Calculated properties

Task: estimate the DFT-r2SCAN result for NbBe₂C₂ (P3̄m1, #164).
Answer: crystal density 5.20 g/cm3, energy above the convex hull of competing phases 67 meV atom⁻¹, cohesive energy of the solid 6.21 eV/atom and DOS at E_F 0.21 per eV per atom